Computed values

compound; system; method; remark; result
parallel-plate capacitor of wurtzite-type Al0.67Sc0.33N(0001) with both Pt(001) plates grounded; 8 cation planes thick, ordered alloy with zigzag chains of the rarer cation, fcc Pt strained to fit the film, abrupt single-domain model, at the interface that the polarization points away from; r²SCAN+rVV10; "not checked against measurements; the electrode is strained by up to 5.8%"; "density of atomic contacts across the interface between film-side N and electrode-side Pt 10.9 per nm²; smallest interatomic separation between film-side N and electrode-side Pt 2.05 Å; mean separation of film N and electrode Pt atoms in contact across the interface 2.11 Å; density of atomic contacts across the interface between film-side Sc and electrode-side Pt 12.1 per nm²; smallest interatomic separation between film-side Sc and electrode-side Pt 2.73 Å; mean separation of film Sc and electrode Pt atoms in contact across the interface 3.11 Å"
elementary step CCHC(C)CH(C)O* + * → CCHC(C)CHO* + C* on Ru(10-11); -; RPBE//rev-vdW-DF2; not checked against measurements; ΔEr (each adsorbed species calculated separately) -1.21 eV